Task: estimate the r2SCAN result for SrRh$_2$SnSb [P4/nmm].
Answer: spectral width of the hyperbolic regime 0.00 eV and mean imaginary part of the interband dielectric function from 800 to 2500 nm 34